Calculated properties

Within rev-vdW-DF2, subsurface N_i in Mo(100) (N areal density 1.3 nm⁻², energetically preferred site in the top 2.15 Å of the solid) (remark: run without spin, though it may be magnetic) is found to have a vibrational frequency of N in the fixed host (lowest of three modes) of 402 cm⁻¹, a vibrational frequency of N in the fixed host (middle of three modes) of 404 cm⁻¹ and a vibrational frequency of N in the fixed host (highest of three modes) of 737 cm⁻¹.
The reaction Al-O + NH3 → Al-NH2 + H-O of one molecule with one Al-O bond in amorphous Al2SiO5 network (one scissile bond of 1.7 Å selected for a low-lying transition state, with 4 O around the target Al and 2 Al around the leaving O, whose other bond is at 126° to it) was studied in PBE0-D3(BJ) on r2SCAN+rVV10 geometries (remark: a learned potential made the glass), where its calculated gap of the cell at Γ (before the molecule comes) equals 6.47 eV and its calculated gap of the cell at Γ (with the molecule beside it, before it reacts) equals 6.60 eV.
Within LAK on r2SCAN geometries, an O atom (bonded to 3 Zn; 3.69 Å from the defect) at an O vacancy (charge 0; the missing O was bonded to 2 Ga and 1 Zn; nearest metals Zn at 1.5 Å, Ga at 1.9 Å, Ga at 2.4 Å, Ga at 2.9 Å and Zn at 3.2 Å) in amorphous gallium-zinc oxide (1:2 Ga:Zn) (remark: such values missed their lab check; a learned potential made the glass; includes a lasting rearrangement of the glass) is found to have a quadrupole coupling C_Q of ¹⁷O of 4.52 MHz.
A Ga atom (bonded to 4 O; 3.52 Å from the defect) at interstitial H (charge -1; as H on metal; nearest metals Zn at 1.6 Å, Zn at 1.7 Å, Ga at 2.8 Å, Ga at 3.3 Å and Zn at 3.4 Å) in amorphous gallium-zinc oxide (1:1 Ga:Zn) was studied in LAK on r2SCAN geometries (remark: such values missed their lab check; a learned potential made the glass; usually not the lowest form at this charge; includes a lasting rearrangement of the glass), where its quadrupole coupling C_Q of ⁷¹Ga equals 19.5 MHz.
Within r2SCAN on r2SCAN+rVV10 geometries, a C atom (in a molecule with no bond to the surface; bonded to H, C and 2 Co) of intact adsorbed dicobalt hexacarbonyl tert-butylacetylene on hydroxylated α-Al2O3(0001) surface with 15.3 bridging OH groups per nm² (coverage = 0.73/nm2) is found to have a Bader charge of C (ground state) of -0.46 e, a Bader charge of C (with the core hole, counting its charge) of -1.28 e and an adsorbate's gain of Bader electrons with the core hole (which overstates the charge transfer) of 0.07.
Within HISS, Be_C-V_C in C (Fd-3m, no. 227) (overall spin moment 0 μB when the defect charge is 0, 1 μB when it is -1) (remark: such values missed their lab check) is found to have a vertical emission energy if radiative (electron capture at charge 0) of 3.48 eV, a vertical photoionization energy (electron release from charge -1) of 4.21 eV, a vertical emission energy if radiative (hole capture at charge -1) of 1.81 eV and a vertical photoionization energy (hole release from charge 0) of 2.54 eV.
Within RPBE//rev-vdW-DF2, SiH2I2 adsorbed on Si-terminated PtSi(011) (axes b < a < c) precovered with 3.8 CH3 per nm² (1.58 nm² cell) (remark: the same calculation in rev-vdW-DF2 missed its lab check on clean surfaces) is found to have an adsorption energy (negative if bound) of 0.35 eV.
Within G0W0@ωB97X-D3(BJ)//ωB97X-D3(BJ), gaseous GeBrI2 (name: bromodiiodogermyl radical) (remark: not checked against measurements) is found to have a binding energy of occupied level 7 (counted from the highest, with levels of like energy grouped) of 11.0 eV, a binding energy of occupied level 8 (counted from the highest, with levels of like energy grouped) of 11.5 eV, a binding energy of occupied level 9 (counted from the highest, with levels of like energy grouped) of 11.9 eV, a binding energy of occupied level 10 (counted from the highest, with levels of like energy grouped) of 12.2 eV, a binding energy of occupied level 11 (counted from the highest, with levels of like energy grouped) of 12.4 eV and a binding energy of occupied level 12 (counted from the highest, with levels of like energy grouped) of 12.5 eV.
Within HSE06 on r2SCAN geometries, a Zn atom (with a share of the trapped electrons; neighbours O at 1.98, 1.98 and 2.12 Å; nearest metal Zn at 2.50 Å; 2.16 Å from the defect) at an O vacancy holding one H (charge -1; as H on metal; the missing O was bonded to 1 In and 3 Zn; nearest metals Zn at 2.2 Å, Zn at 2.2 Å, Zn at 2.2 Å, In at 2.3 Å and Zn at 2.7 Å) in amorphous In-Zn oxide (In:Zn = 1:1) (remark: such values missed their lab check; a learned potential made the glass; it may ionize in a larger cell; metals trap two of the electrons, and in HSE06 such forms are almost never as stable as charge +1) is found to have a quadrupole coupling C_Q of ⁶⁷Zn of 20.5 MHz and a field-gradient asymmetry η of 0.29.
Within RPBE on r2SCAN geometries, vacancy-mediated migration of tantalum in NbB2 (P6/mmm, no. 191) (replacing niobium, with a niobium-site vacancy as its partner) (remark: not checked against measurements) is found to have a solute-vacancy binding energy (positive if they attract) of 0.06 eV.
Within TASK, C on O's site near the interface of amorphous SiO2 on amorphous InGaZnO4 (1.2 Å into the amorphous SiO2 from interface 1) (remark: one site in one model; one charge is only metastable; the same calculation in HSE06 missed its lab check) is found to have a transition level above valence band of amorphous InGaZnO4 (-1/-2) of 3.36 eV.
Within ωB97X-D3(BJ), W(OH)3Br2 + H2O → W(OH)4Br + HBr (gas-phase protonolysis) is found to have a transition-state entropy at 298 K and 1 bar (relative to the separated reactants, doublet path, step 2 of 2) of -157.9 J/(mol K) and a zero-point contribution to the transition-state enthalpy (relative to the separated reactants, doublet path, step 2 of 2) of -2.5 kJ/mol.
Within GGA-PBEsol, Ni at the coincidence boundary between Mo (110) and Ti (0001) (solute coverage 1 atom per 1.05 nm², 15:14 coincidence cell, 0.4° rotation, Ti strained 1.4% and -0.6%) (remark: the same calculation in r2SCAN missed its lab check; an idealized interface, with no sites tried inside the Ti; the partner has distorted; may depend strongly on the coverage) is found to have a Rice-Wang change in the work of separation per solute atom (negative if embrittling) (solute on the Mo fracture surface) of 1.33 eV.
Within PBEsol molecular dynamics, one impact of a neutral 50 eV Ar atom on Si(100)-(2×1), with one Br on each dimer atom (incident at 30° from the normal, on a line that passes 1.79 Å from Br 2.1 Å above the top and 1.40 Å from Si at the top, slab at 0 K) (remark: not checked against measurements; one trajectory, not a mean) is found to have a greatest depth of the Ar (below the host's highest atom, negative above it) of 0.78 Å and a greatest recoil energy of any of the slab's atoms of 25.77 eV.
Within RPBE on r2SCAN+rVV10 geometries, a short-circuited Cr(001)/PbZr0.5Ti0.5O3(001)/Cr(001) capacitor with a tetragonal P4mm film (17 cation planes thick, ending in PbO, ordered alloy, bcc Cr strained to fit the film, abrupt single-domain model) (remark: the same calculation in r2SCAN+rVV10 missed its lab check; sensitive to spin; a band edge is near the Fermi level in r2SCAN+rVV10, so carriers may spill into the film; electrons in the film probably pin an interface's barrier; includes any change in the interface's bonding) is found to have a change in the electron barrier on polarization switching (pointing away from the electrode minus toward it) of -0.11 eV.
The ligand transfer F* + GaCl3 → Cl* + GaFCl2, which hands Cl to a top Al atom (originally bonded to 5 F) on five-coordinate site of α-AlF3(01-12) (simulation cell with a 1.92 nm² cross-section parallel to the surface) was studied in HSE06-D3(BJ)//r2SCAN+rVV10 (remark: not checked against measurements), where its energy of the most strongly bound state found (relative to the separated reactants) equals -1.88 eV.